compound  case  theory  remark  result
the reaction Ru(dmpd)2* + O* → Ru(CH3C(CH)CHC(CH2)CH3)(dmpd)* + OH* on Ru(0001)  dmpd: 2,4-dimethylpentadienyl  harmonic transition-state theory on r2SCAN+rVV10//rev-vdW-DF2  the same calculation in rev-vdW-DF2 missed its lab check on barriers; a lower path, on which other bonds change too, may exist; the barrier may be far too high, as the path may not begin at the reactant's lowest pose  log10 of the forward rate constant in s⁻¹ (200 °C, per site at unit coverages) -3.4; log10 of the forward rate constant in s⁻¹ (300 °C, per site at unit coverages) -0.5; log10 of the forward rate constant in s⁻¹ (400 °C, per site at unit coverages) 1.6
the reaction NH* + O* → OH* + N* on Al/Cu-terminated θ-CuAl2(101)  -  harmonic transition-state theory on rev-vdW-DF2  this method missed its lab check on barriers  log10 of the forward rate constant in s⁻¹ (200 °C, per site at unit coverages) -0.3; log10 of the forward rate constant in s⁻¹ (300 °C, per site at unit coverages) 2.0; log10 of the forward rate constant in s⁻¹ (400 °C, per site at unit coverages) 3.7
reaction Al(CH3CH(CH2)CH3)Cl* → Al(CH3CH(CH2)CH3)* + Cl* on Al/Cu-terminated η2-CuAl(001) (axes b < c < a)  -  harmonic transition-state theory on r2SCAN+rVV10//rev-vdW-DF2  the same calculation in rev-vdW-DF2 missed its lab check on barriers  log10 of the forward rate constant in s⁻¹ (200 °C) 5.6; log10 of the forward rate constant in s⁻¹ (300 °C) 6.9; log10 of the forward rate constant in s⁻¹ (400 °C) 7.7; log10 of the backward rate constant in s⁻¹ (300 °C, per site at unit coverages) 8.5
reaction HCl* → Cl* + H* on Si-terminated IrSi(011) (axes b < a < c) precovered with 8.9 Cl per nm²  1.57 nm² cell  harmonic transition-state theory on RPBE//rev-vdW-DF2  -  log10 of the forward rate constant in s⁻¹ (200 °C) 2.3; log10 of the forward rate constant in s⁻¹ (300 °C) 3.8; log10 of the forward rate constant in s⁻¹ (400 °C) 4.8; log10 of the backward rate constant in s⁻¹ (300 °C, per site at unit coverages) 6.3
the reaction IrF* → Ir* + F* on Ir(111) precovered with 16.5 Si per nm²  1.03 nm² cell  harmonic transition-state theory on RPBE//rev-vdW-DF2  the surface itself rearranges; the layer rearranges into a lower form than its reference; the layer has a lower arrangement that the search missed; counts from the reactant's rearranged layer; the top may be too high, as its layer is in a higher form than the reactant's; the layer is metastable  log10 of the forward rate constant in s⁻¹ (200 °C) 9.1; log10 of the forward rate constant in s⁻¹ (300 °C) 9.7; log10 of the forward rate constant in s⁻¹ (400 °C) 10.1
surface step NH3* + F* → NH2* + HF* on the Al-terminated (110) surface of D0_23 ZrAl3  -  harmonic transition-state theory on optB88-vdW//rev-vdW-DF2  the same calculation in rev-vdW-DF2 missed its lab check on barriers; a lower minimum lies just before the saddle  log10 of the forward rate constant in s⁻¹ (200 °C, per site at unit coverages) -4.3; log10 of the forward rate constant in s⁻¹ (300 °C, per site at unit coverages) -1.4; log10 of the forward rate constant in s⁻¹ (400 °C, per site at unit coverages) 0.6
the reaction Ti(C6H6)2* → Ti(cyclo[CCHCHCHCHCH])(C6H6)* + H* on Si/Ti-terminated C54-TiSi2(131) (axes a < b < c)  -  harmonic transition-state theory on r2SCAN+rVV10//rev-vdW-DF2  the same calculation in rev-vdW-DF2 missed its lab check on barriers; the barrier may be too low, as DFT didn't follow the whole path  log10 of the forward rate constant in s⁻¹ (200 °C) 6.5; log10 of the forward rate constant in s⁻¹ (300 °C) 7.3; log10 of the forward rate constant in s⁻¹ (400 °C) 7.9; log10 of the backward rate constant in s⁻¹ (300 °C, per site at unit coverages) -6.9; log10 of the reaction probability per collision from the gas (300 °C) 0.0
reaction Si2H6* → 2 SiH3* on Ni-terminated δ-Ni2Si(100) (axes b < a < c) precovered with 5.7 CO per nm²  1.05 nm² cell  harmonic transition-state theory on optB88-vdW//rev-vdW-DF2  the same calculation in rev-vdW-DF2 missed its lab check on clean surfaces' barriers; an adsorbate has partly split; it may split as it lands; the layer rearranges into a higher form than its reference, and a lower one may exist  log10 of the forward rate constant in s⁻¹ (200 °C) 9.2; log10 of the forward rate constant in s⁻¹ (300 °C) 9.9; log10 of the forward rate constant in s⁻¹ (400 °C) 10.3
the reaction Ti(CH3CH(CH3)OH)(NH2)* → Ti(NH2)* + CH3CH(CH3)OH* on N/Ti-terminated TiN(100)  -  harmonic transition-state theory on RPBE//rev-vdW-DF2  only an estimate, as no saddle converged  log10 of the forward rate constant in s⁻¹ (200 °C) 6.4; log10 of the forward rate constant in s⁻¹ (300 °C) 7.5; log10 of the forward rate constant in s⁻¹ (400 °C) 8.2
surface Co(CO)4 splitting into Co(CO)3 and CO, all adsorbed, on Co/Si-terminated CoSi(100) precovered with 12.8 H per nm²  1.17 nm² cell  harmonic transition-state theory on r2SCAN+rVV10//rev-vdW-DF2  the same calculation in rev-vdW-DF2 missed its lab check on clean surfaces' barriers; the layer rearranges into a higher form than its reference, and a lower one may exist; it may split as it lands; the slab's lower magnetic state isn't used; may be too fast, as any rise to the separated fragments isn't counted; further bonds break past the saddle  log10 of the forward rate constant in s⁻¹ (200 °C) 9.5; log10 of the forward rate constant in s⁻¹ (300 °C) 10.2; log10 of the forward rate constant in s⁻¹ (400 °C) 10.8
AlCl2* → AlCl* + Cl* on P-precovered Al/Co-terminated CoAl(110) (5.5 P/nm²)  0.91 nm² cell  harmonic transition-state theory on RPBE//rev-vdW-DF2  the program warned about an electronic state; the saddle has no imaginary mode on a rigid slab; the surface itself rearranges  log10 of the forward rate constant in s⁻¹ (200 °C) 1.6; log10 of the forward rate constant in s⁻¹ (300 °C) 3.5; log10 of the forward rate constant in s⁻¹ (400 °C) 4.8
the reaction NiCp(NO)* → Ni(NO)* + (Cp)* on Al/Ni-terminated NiAl(110) precovered with 3.0 (Cp) per nm²  1.64 nm² cell  harmonic transition-state theory on r2SCAN+rVV10//rev-vdW-DF2  the same calculation in rev-vdW-DF2 missed its lab check on clean surfaces' barriers; a lower path may have been missed; only an estimate, as no saddle converged; may be too fast, as any rise to the separated fragments isn't counted  log10 of the forward rate constant in s⁻¹ (200 °C) -12.3; log10 of the forward rate constant in s⁻¹ (300 °C) -7.6; log10 of the forward rate constant in s⁻¹ (400 °C) -4.2; log10 of the reaction probability per collision from the gas (300 °C, if the layer doesn't block it) -8.7
step N2O* → N2* + O* on hfac-precovered Rh(111) (1.3 hfac/nm²)  1.57 nm² cell, hfac: hexafluoroacetylacetonate  harmonic transition-state theory on r2SCAN+rVV10//rev-vdW-DF2  the same calculation in rev-vdW-DF2 missed its lab check on clean surfaces' barriers; the slab's lower magnetic state isn't used  log10 of the forward rate constant in s⁻¹ (200 °C) 11.9; log10 of the forward rate constant in s⁻¹ (300 °C) 12.2; log10 of the forward rate constant in s⁻¹ (400 °C) 12.3; log10 of the backward rate constant in s⁻¹ (300 °C, per site at unit coverages) -13.0; log10 of the reaction probability per collision from the gas (300 °C, if the layer doesn't block it) 0.0
the reaction SiH3SiH2* → SiH3* + SiH2* on Si-terminated HfSi(210) (axes b < c < a)  -  harmonic transition-state theory on optB88-vdW//rev-vdW-DF2  the same calculation in rev-vdW-DF2 missed its lab check on barriers; an adsorbate has partly split  log10 of the forward rate constant in s⁻¹ (200 °C) 5.2; log10 of the forward rate constant in s⁻¹ (300 °C) 6.6; log10 of the forward rate constant in s⁻¹ (400 °C) 7.5
the reaction MoH2Cp2* → MoH2(cyclo[CCHCHCHCH])(Cp)* + H* on Mo(110) precovered with 11.4 O per nm²  1.75 nm² cell  harmonic transition-state theory on optB88-vdW//rev-vdW-DF2  the same calculation in rev-vdW-DF2 missed its lab check on clean surfaces' barriers; an adsorbate's ring lies on the surface, and has nearly left its metal; the layer has a lower arrangement that the search missed; the barrier may be far too high, as the path may not begin at the reactant's lowest pose; may be too fast, as any rise to the separated fragments isn't counted  log10 of the forward rate constant in s⁻¹ (200 °C) 3.4; log10 of the forward rate constant in s⁻¹ (300 °C) 5.1; log10 of the forward rate constant in s⁻¹ (400 °C) 6.3
reaction Ni(iPr-dad)* → Ni* + iPr-dad* on Al-terminated Ni2Al3(10-11)  iPr-dad: 1,4-diisopropyl-1,4-diazabutadiene  harmonic transition-state theory on r2SCAN+rVV10//rev-vdW-DF2  the same calculation in rev-vdW-DF2 missed its lab check on barriers; the barrier may be far too high, as the top wasn't joined to the reactant; no saddle, as the path falls straight to the products  log10 of the forward rate constant in s⁻¹ (200 °C) 7.1; log10 of the forward rate constant in s⁻¹ (300 °C) 8.1; log10 of the forward rate constant in s⁻¹ (400 °C) 8.9
reaction Co(Me-amd)2* → Co(Me-amd)* + Me-amd* on Si-terminated CoSi2(111) precovered with 5.4 CH3 per nm²  1.49 nm² cell, Me-amd: N,N'-dimethylacetamidinate  harmonic transition-state theory on rev-vdW-DF2  this method missed its lab check on clean surfaces' barriers; the surface itself rearranges; an adsorbed state may be short-lived; the barrier may be far too high, as the path may not begin at the reactant's lowest pose; the barrier may be far too high, as the top wasn't joined to the reactant; no saddle, as the path falls straight to the products; may be too fast, as any rise to the separated fragments isn't counted  log10 of the forward rate constant in s⁻¹ (200 °C) 9.5; log10 of the forward rate constant in s⁻¹ (300 °C) 10.1; log10 of the forward rate constant in s⁻¹ (400 °C) 10.6
reaction Ru(Me-amd)* → Ru(CH3NC(CH3)NCH2)* + H* on Al/Ru-terminated RuAl(110)  Me-amd: N,N'-dimethylacetamidinate  harmonic transition-state theory on RPBE//rev-vdW-DF2  -  log10 of the forward rate constant in s⁻¹ (200 °C) -2.2; log10 of the forward rate constant in s⁻¹ (300 °C) 0.0; log10 of the forward rate constant in s⁻¹ (400 °C) 1.5; log10 of the backward rate constant in s⁻¹ (300 °C, per site at unit coverages) 2.0
surface reaction Si3H8* → SiH3SiH2SiH2* + H* on silicon-terminated TaSi2(10-12) precovered with 7.9 CH3O/nm²  1.53 nm² cell  harmonic transition-state theory on r2SCAN+rVV10//rev-vdW-DF2  the same calculation in rev-vdW-DF2 missed its lab check on clean surfaces' barriers; the surface itself rearranges; the layer rearranges into a lower form than its reference; an adsorbed state may be short-lived; it may split as it lands; the layer has a lower arrangement that the search missed; counts from the reactant's rearranged layer; the top may be too high, as its layer is in a higher form than the reactant's; the search may have missed a lower arrangement of the layer; may include a further rebuilding of the surface; getting through the layer probably has a higher barrier  log10 of the forward rate constant in s⁻¹ (200 °C) 0.7; log10 of the forward rate constant in s⁻¹ (300 °C) 2.4; log10 of the forward rate constant in s⁻¹ (400 °C) 3.6
reaction HfH(cyclo[CCHCHCHCH])(NH)Cl* → HfH(cyclo[CCHCHCHCH])Cl* + NH* on Hf/N-terminated HfN(100)  -  harmonic transition-state theory on optB88-vdW//rev-vdW-DF2  the same calculation in rev-vdW-DF2 missed its lab check on barriers  log10 of the forward rate constant in s⁻¹ (200 °C) -4.8; log10 of the forward rate constant in s⁻¹ (300 °C) -1.7; log10 of the forward rate constant in s⁻¹ (400 °C) 0.6; log10 of the backward rate constant in s⁻¹ (300 °C, per site at unit coverages) 10.1
SiCl4(a) → SiCl3(a) + Cl(a) on Si-terminated t-WSi2(112) predosed to a coverage of 6.4 Br atoms/nm²  1.24 nm² cell  harmonic transition-state theory on rev-vdW-DF2  this method missed its lab check on clean surfaces' barriers; the surface itself rearranges; the layer rearranges into a lower form than its reference; the layer has a lower arrangement that the search missed; counts from the reactant's rearranged layer; the top may be too high, as its layer is in a higher form than the reactant's; may be too fast, as any rise to the separated fragments isn't counted  log10 of the forward rate constant in s⁻¹ (200 °C) -7.3; log10 of the forward rate constant in s⁻¹ (300 °C) -4.0; log10 of the forward rate constant in s⁻¹ (400 °C) -1.6
*Al(CH3)3Cl + *TiCl3 → *Al(CH3)2Cl + *Ti(CH3)Cl3 on Al-terminated Al3Ti(110)  -  harmonic transition-state theory on rev-vdW-DF2  this method missed its lab check on barriers; the path's real top is probably higher; only an estimate, as no saddle converged  log10 of the forward rate constant in s⁻¹ (200 °C, per site at unit coverages) 12.6; log10 of the forward rate constant in s⁻¹ (300 °C, per site at unit coverages) 12.6; log10 of the forward rate constant in s⁻¹ (400 °C, per site at unit coverages) 12.5
surface reaction POF3_ads → PF2O_ads + F_ads on single-crystal Pt(111)  -  harmonic transition-state theory on optB88-vdW//rev-vdW-DF2  the same calculation in rev-vdW-DF2 missed its lab check on barriers; the saddle is mainly another motion than the bond's breaking  log10 of the forward rate constant in s⁻¹ (200 °C) 3.5; log10 of the forward rate constant in s⁻¹ (300 °C) 4.8; log10 of the forward rate constant in s⁻¹ (400 °C) 5.7; log10 of the backward rate constant in s⁻¹ (300 °C, per site at unit coverages) 7.6; log10 of the reaction probability per collision from the gas (300 °C) -7.6
the reaction SiH3N(CH3)2* → N(CH3)2* + SiH3* on Ni/Si-terminated NiSi(111) precovered with 3.5 N(CH3)2 per nm²  1.16 nm² cell  harmonic transition-state theory on r2SCAN+rVV10//rev-vdW-DF2  the same calculation in rev-vdW-DF2 missed its lab check on clean surfaces' barriers; an adsorbed state may be short-lived; the barrier may be far too high, as the path may not begin at the reactant's lowest pose; the layer rearranges into a higher form than its reference, and a lower one may exist; getting through the layer probably has a higher barrier; may be too fast, as any rise to the separated fragments isn't counted  log10 of the forward rate constant in s⁻¹ (200 °C) 4.5; log10 of the forward rate constant in s⁻¹ (300 °C) 5.4; log10 of the forward rate constant in s⁻¹ (400 °C) 6.1